DFT results

Formula  Space group  Theory  Calculated Eg [eV]
Ni5Sn3  Cmmm  HSE  0.00
Ru5CoAl6  Cmmm  r²SCAN+rVV10  0.00